Computed values

transition-state theory on HSE06-D3(BJ)//r2SCAN+rVV10 predicts that the reaction O-H* + Si2H6 → O-SiH3* + SiH4 on a-HfO2 with an OH site density of 6.7 sites/nm² (lateral cell area 1.19 nm², under 10 Pa of gas) (remark: r2SCAN+rVV10 missed its lab check on sticking probabilities; one patch of a glass that a learned potential made; with estimated vibrations) has a log10 of the surface reaction rate constant relative to the adsorbed state, k in s⁻¹, T = 250 °C of 2.0.